## bare Ru(0001), reaction Ru(EtCp)2 → C14H17Ru* + H* (by C-H scission; Ru(EtCp)2 = bis(ethylcyclopentadienyl)ruthenium) at a full inhibitor layer of butylphosphonic acid (bound by BuPO3H2 → PC4H10O3* + ½ H2; 5.7 per nm²), 1.57 nm² cell, gas at 10 Pa
transition-state theory on optB88-vdW//r²SCAN+rVV10 results
remark: not checked against measurements; a structure isn't fully relaxed; a surface atom is drawn up, over an unknown barrier; from a constrained structure, not a true saddle; the final products' energy is unknown; the reference layer relaxed to a lower form; with estimated vibrations
base-10 logarithm of the per-site net rate in s⁻¹ at 150 °C, assuming no competing reactions: -85.5
base-10 logarithm of the per-site net rate in s⁻¹ at 250 °C, assuming no competing reactions: -69.5
base-10 logarithm of the per-site net rate in s⁻¹ at 350 °C, assuming no competing reactions: -58.6

## dried non-crystalline SiO$_{2}$ featuring exposed, strained Si sites and free OH groups at an areal density of 1.4 nm⁻², reaction GeCl4 → GeCl3* + Cl* (opening one of the surface's Si-O bonds), 1.45 nm² slab cell, gas phase at 10 Pa
transition-state theory on rev-vdW-DF2//r²SCAN+rVV10 results
remark: this method missed its lab check on sticking probabilities; one patch of a glass that a learned potential made; the product can fall back, so it assumes a further step that takes 1 s; the slab has a lower form; with estimated vibrations
base-10 logarithm of the per-site net rate in s⁻¹ at 150 °C, assuming no competing reactions: -3.7
base-10 logarithm of the per-site net rate in s⁻¹ at 250 °C, assuming no competing reactions: -5.4
base-10 logarithm of the per-site net rate in s⁻¹ at 350 °C, assuming no competing reactions: -6.6
base-10 logarithm of the per-site net rate in s⁻¹ at 450 °C, assuming no competing reactions: -7.4

## amorphous Si$_{3}$N$_{4}$, surface groups: 4.3 NH$_{2}$/nm² + 4.3 NH/nm², reaction N-H* + Ru(tmm)(CO)3 → N-Ru(CO)3(tmm·H)* (Ru(tmm)(CO)3 = tricarbonyl(trimethylenemethane)ruthenium) at a full inhibitor layer of butyltrihydroxysilane (bound by Si(nBu)(OH)3 + NH2* → SiC4H11O3* + NH3; 3.4 per nm²), less one molecule per cell,, 1.16 nm² slab cell, gas phase at 10 Pa
transition-state theory on HSE06-D3(BJ)//r²SCAN+rVV10 results
remark: not checked against measurements; its edge-sharing tetrahedra may be unusually reactive; one patch of a glass that a learned potential made; the product can fall back, so it assumes a further step that takes 1 s; the reference layer relaxed to a lower form; the slab has a lower form; with estimated vibrations
base-10 logarithm of the per-site net rate in s⁻¹ at 150 °C, assuming no competing reactions: -22.2
base-10 logarithm of the per-site net rate in s⁻¹ at 250 °C, assuming no competing reactions: -20.6
base-10 logarithm of the per-site net rate in s⁻¹ at 350 °C, assuming no competing reactions: -19.4

## clean W(110), reaction [C2H5O]* + Hf(NMe2)4 → NMe2* + [C2H5O]Hf(NMe2)3 (Hf(NMe2)4 = tetrakis(dimethylamido)hafnium) at a full inhibitor layer of ethanol (bound by EtOH → C2H5O* + ½ H2; 6.7 per nm²), less one molecule per cell,, 1.48 nm² slab cell, gas phase at 10 Pa
transition-state theory on rev-vdW-DF2//r²SCAN+rVV10 results
remark: not checked against measurements; from a constrained structure, not a true saddle; its electronic state is in doubt; the final products' energy is unknown; the reference layer relaxed to a lower form; with estimated vibrations
base-10 logarithm of the per-site net rate in s⁻¹ at 150 °C, assuming no competing reactions: -43.4
base-10 logarithm of the per-site net rate in s⁻¹ at 250 °C, assuming no competing reactions: -36.4
base-10 logarithm of the per-site net rate in s⁻¹ at 350 °C, assuming no competing reactions: -31.7

## clean Cu(111), reaction C2H3O2* + NH3 → AcOH + NH2* at a full inhibitor layer of acetic acid (bound by AcOH → C2H3O2* + ½ H2; 6.7 per nm²), 1.48 nm² slab cell, gas phase at 10 Pa
transition-state theory on r²SCAN+rVV10 results
remark: this method missed its lab check on layers' densities and losses; includes a rearrangement of the surface; other bonds change too
base-10 logarithm of the per-site net rate in s⁻¹ at 150 °C, assuming no competing reactions: -4.9
base-10 logarithm of the per-site net rate in s⁻¹ at 250 °C, assuming no competing reactions: -3.1
base-10 logarithm of the per-site net rate in s⁻¹ at 350 °C, assuming no competing reactions: -2.2
base-10 logarithm of the per-site net rate in s⁻¹ at 450 °C, assuming no competing reactions: -1.8

## a-HfO$_{2}$ (6.7 OH/nm²), reaction O-H* + Hf(NMe2)4 → O-Hf(NMe2)3* + HNMe2 (Hf(NMe2)4 = tetrakis(dimethylamido)hafnium) at a full inhibitor layer of ethanol (bound by EtOH + OH* → C2H5O* + H2O; 5.9 per nm²), less one molecule per cell,, 1.19 nm² slab cell, gas phase at 10 Pa
transition-state theory on rev-vdW-DF2//r²SCAN+rVV10 results
remark: not checked against measurements; an unconfirmed saddle; one patch of a glass that a learned potential made; the separated products may be too high; with estimated vibrations
base-10 logarithm of the per-site net rate in s⁻¹ at 150 °C, assuming no competing reactions: -11.8
base-10 logarithm of the per-site net rate in s⁻¹ at 250 °C, assuming no competing reactions: -10.6
base-10 logarithm of the per-site net rate in s⁻¹ at 350 °C, assuming no competing reactions: -10.0

## clean TiN (100) facet, reaction [C4H9S]* + TiCl4 → Cl* + [C4H9S]TiCl3* at a full inhibitor layer of butanethiol (bound by BuSH → C4H9S* + ½ H2; 5.6 per nm²), 1.78 nm² slab cell, gas phase at 10 Pa
transition-state theory on r²SCAN+rVV10 results
remark: not checked against measurements; a higher saddle may lie on the way; from a constrained structure, not a true saddle; in the adsorbed product the ligand only bridges to the surface; other bonds change too; the product can fall back, so it assumes a further step that takes 1 s; the reference layer relaxed to a lower form; the top may be a constrained point on the way into the layer; with estimated vibrations
base-10 logarithm of the per-site net rate in s⁻¹ at 150 °C, assuming no competing reactions: -29.6
base-10 logarithm of the per-site net rate in s⁻¹ at 250 °C, assuming no competing reactions: -26.1
base-10 logarithm of the per-site net rate in s⁻¹ at 350 °C, assuming no competing reactions: -24.0

## amorphous Al2O3 with 7.2 OH per nm², reaction Mo(cht)(CO)3 → Mo(cht)(CO)2* + CO (Mo(cht)(CO)3 = tricarbonyl(cycloheptatriene)molybdenum) at a full inhibitor layer of ethanol (bound by EtOH + OH* → C2H5O* + H2O; 5.4 per nm²), less one molecule per cell,, 1.11 nm² cell, gas at 10 Pa
transition-state theory on optB88-vdW//r²SCAN+rVV10 results
remark: not checked against measurements; a spectator ligand has slipped on or left its metal; from a constrained structure, not a true saddle; one patch of a glass that a learned potential made; the separated products may be too high; the slab has a lower form; with estimated vibrations
base-10 logarithm of the per-site net rate in s⁻¹ at 150 °C, assuming no competing reactions: -29.3
base-10 logarithm of the per-site net rate in s⁻¹ at 250 °C, assuming no competing reactions: -24.1
base-10 logarithm of the per-site net rate in s⁻¹ at 350 °C, assuming no competing reactions: -20.6

## clean Mo(110), reaction Ru(EtCp)(NC4H4) → C11H12NRu* + H* (by C-H scission; Ru(EtCp)(NC4H4) = (ethylcyclopentadienyl)(pyrrolyl)ruthenium), 1.12 nm² slab cell, gas phase at 10 Pa
transition-state theory on rev-vdW-DF2//r²SCAN+rVV10 results
remark: this method missed its lab check on sticking probabilities; the adsorbed molecule has a nearly broken bond; with estimated vibrations
base-10 logarithm of the per-site net rate in s⁻¹ at 150 °C, assuming no competing reactions: 4.2
base-10 logarithm of the per-site net rate in s⁻¹ at 250 °C, assuming no competing reactions: 4.2
base-10 logarithm of the per-site net rate in s⁻¹ at 350 °C, assuming no competing reactions: 4.1
base-10 logarithm of the per-site net rate in s⁻¹ at 450 °C, assuming no competing reactions: 4.1